DFT results

BaBi<sub>2</sub>Al<sub>2</sub>O<sub>7</sub> in R32, No. 155
functional: HISS
theoretical largest energy gap near the Fermi level: 5.124 eV
theoretical E<sub>gap</sub> (HOMO-LUMO): 5.124 eV

Pb<sub>2</sub>CdSnS<sub>4</sub> in Pmm2, No. 25
functional: revPBE0
theoretical largest energy gap near the Fermi level: 0.774 eV
theoretical E<sub>gap</sub> (HOMO-LUMO): 0.774 eV

chalcopyrite AgAlTe<sub>2</sub>
functional: DFT-HSE06
theoretical largest energy gap near the Fermi level: 2.110 eV
theoretical E<sub>gap</sub> (HOMO-LUMO): 2.110 eV
experiment: band gap = 2.27 eV (chalcopyrite, direct)

SnGe<sub>4</sub>SiN<sub>8</sub> in F-43m, No. 216, neutral O interstitial, 28 atoms/cell
functional: HISS+SOC
theoretical largest energy gap near the Fermi level: 3.188 eV
theoretical E<sub>gap</sub> (HOMO-LUMO): 3.188 eV

Ge<sub>3</sub>Si<sub>3</sub>N<sub>8</sub> in P-6, No. 174
functional: DFT-PBEsol
theoretical largest energy gap near the Fermi level: 3.188 eV
theoretical E<sub>gap</sub> (HOMO-LUMO): 3.188 eV

HBiSe<sub>2</sub>O<sub>6</sub> in Cmc2<sub>1</sub>, No. 36
functional: DSH
theoretical largest energy gap near the Fermi level: 6.239 eV
theoretical E<sub>gap</sub> (HOMO-LUMO): 6.239 eV

Zn<sub>4</sub>S<sub>3</sub>Se in Pmc2<sub>1</sub>, No. 26, B incorporated on the Zn sublattice (site 2 of 4), 1 out of 16
functional: r2SCAN+D3(BJ)
remark: doubtful: the moment doesn't fit the electron count, so bands are partly filled on this k-mesh
theoretical largest energy gap near the Fermi level: 1.621 eV
theoretical E<sub>gap</sub> (HOMO-LUMO): 0.000 eV

orthorhombic InS, Rh incorporated on the In sublattice, 6.25% Rh doping
functional: DD-r2SCANH
theoretical largest energy gap near the Fermi level: 1.030 eV
theoretical E<sub>gap</sub> (HOMO-LUMO): 1.030 eV
experiment: undoped InS (orthorhombic, Pnnm): band gap = 1.9 eV

Bi<sub>2</sub>MnNiO<sub>6</sub> in P2<sub>1</sub>/c, No. 14, neutral Mn-on-Ni antisite, 40 atoms/cell
functional: DFT-HSE06
remark: doubtful
theoretical largest energy gap near the Fermi level: 0.469 eV

NiTa<sub>2</sub>O<sub>6</sub> in P4<sub>2</sub>/mnm, No. 136, Mg incorporated on the Ni sublattice, 1 out of 4
functional: DFT-HSE06
theoretical largest energy gap near the Fermi level: 4.445 eV
theoretical E<sub>gap</sub> (HOMO-LUMO): 4.445 eV
net spin magnetization integrated over the cell: 6 Bohr magnetons
maximum local spin moment: 1.756 Bohr magnetons

Sc<sub>5</sub>In<sub>3</sub>N<sub>8</sub> in P2/m, No. 10, neutral missing Sc atom (site 2 of 4), 32 atoms/cell
functional: r2SCAN+D3(BJ)-ATM
theoretical largest energy gap near the Fermi level: 2.151 eV
theoretical E<sub>gap</sub> (HOMO-LUMO): 0.000 eV

Zn6S2Se3Te in P-4m2, neutral Te-on-Se antisite (site 1 of 2), 24-atom cell
functional: r2SCAN0+SOC
theoretical largest energy gap near the Fermi level: 2.826 eV
theoretical E<sub>gap</sub> (HOMO-LUMO): 2.826 eV